Calculated properties

[DFT-HSE06] WCoP [Pnma], r2SCAN structure, axes b < a < c: a-axis ρ₀λ figure of merit in the constant-mean-free-path approximation = 55.3 ×10⁻¹⁶ Ω m², product of bulk resistivity and electron mean free path for current along b, with constant mean free path = 15.5 ×10⁻¹⁶ Ω m², resistivity–mean free path product for transport along c, constant-λ approximation = 26.0 ×10⁻¹⁶ Ω m², ρ×λ figure of merit (constant mean free path, from the isotropic average of the conductivity tensor) = 24.7 ×10⁻¹⁶ Ω m²
[PBE0-D3(BJ)//ωB97X-D3(BJ)] dissociative electron attachment to gas-phase CF₃CF=CHF giving H⁻ + CF₃CFCF, parent molecule: (Z)-1,2,3,3,3-pentafluoropropene (remark: not checked against measurements): thermochemical threshold at 0 K = 4.21 eV
[DFT-r2SCAN] monoclinic zirconia [P2₁/c], tin atom occupying a zirconium lattice site (remark: this charge state isn't settled): shortest Sn–O separation, defect charge +2 = 2.03 Å, Sn off-site displacement, q = +2 = 0.21 Å, shortest Sn–O separation, defect charge +1 = 2.04 Å, Sn off-site displacement, q = +1 = 0.13 Å
[DFT-PBEsol] TaSi2 [P6222], randomly placed Si atoms on Ta sites, 12.2 per 100 lattice sites, or 37% of the Ta sites (remark: the lattice partly rebuilt itself on relaxing): typical Ta–Ta nearest-neighbor distance = 3.23 Å, typical distance d(Ta–Si) to the closest Si atom = 2.59 Å, typical Si–Si nearest-neighbor distance = 2.46 Å